DFT results

dissociative electron attachment to gas-phase GeHF yielding F⁻ and GeH; PBE0-D3(BJ)//ωB97X-D3(BJ) (remark: not checked against measurements); thermochemical threshold energy at 0 K: 1.93 eV
gas-phase negative ion formation via e⁻ + BHI2 → BI2⁻ + H; B2GP-PLYP-D3(BJ)//ωB97X-D3(BJ) (remark: not checked against measurements); thermochemical threshold energy at 0 K: 2.48 eV
electron-impact ion-pair formation from gas-phase PH2(OH) giving PH(OH)⁺ and H⁻; B2GP-PLYP-D3(BJ)//ωB97X-D3(BJ) (remark: not checked against measurements); thermochemical threshold energy at 0 K: 10.95 eV
the gas-phase dissociative electron attachment e⁻ + AlMe3 → AlMe2 + CH3⁻; r2SCAN-D4//ωB97X-D3(BJ) (remark: not checked against measurements); thermochemical threshold energy at 0 K: 3.38 eV
gas-phase ion-pair formation e⁻ + In(NMe2) → In⁺ + NMe2⁻ + e⁻; ωB97M-V//ωB97X-D3(BJ) (remark: not checked against measurements); thermochemical threshold energy at 0 K: 7.72 eV
SiH3⁻ formation from Al(SiH3)Cl by gas-phase DEA with loss of neutral AlCl; r2SCAN-D4//ωB97X-D3(BJ) (remark: not checked against measurements); thermochemical threshold energy at 0 K: -0.07 eV
gas-phase dissociative ionization e⁻ + IrCp(N2) → IrCp⁺ + N2 + 2 e⁻; B2GP-PLYP-D3(BJ)//ωB97X-D3(BJ) (remark: not checked against measurements); thermochemical threshold energy at 0 K: 7.99 eV
gas-phase dissociative electron attachment e⁻ + mmp → CH3OCH2C(CH3)2⁻ (as loosely held pieces) + O, parent molecule: 1-methoxy-2-methyl-2-propoxyl radical; ωB97M-V//ωB97X-D3(BJ) (remark: not checked against measurements); thermochemical threshold energy at 0 K: 2.92 eV
gas-phase electron-impact dissociative ionization W(PH3) + e⁻ → W⁺ + PH3 + 2e⁻; PBE0-D3(BJ)//ωB97X-D3(BJ) (remark: not checked against measurements; a ground state's spin is unsure; the neutral has a lower form); thermochemical threshold energy at 0 K: 8.49 eV
electron-impact ion-pair formation from gas-phase GeH(NH2)3 giving Ge(NH2)3⁺ and H⁻; PBE0-D3(BJ)//ωB97X-D3(BJ) (remark: not checked against measurements); thermochemical threshold energy at 0 K: 8.77 eV
gas-phase ion-pair formation e⁻ + RhMeF2 → RhF2⁻ + CH3⁺ + e⁻; CCSD(T)//ωB97X-D3(BJ) (remark: not checked against measurements); thermochemical threshold energy at 0 K: 9.04 eV
gas-phase dissociative ionization e⁻ + SiH2(NEtMe) → SiH2 + NEtMe⁺ (rearranged) + 2 e⁻; ωB97M-V//ωB97X-D3(BJ) (remark: not checked against measurements); thermochemical threshold energy at 0 K: 8.01 eV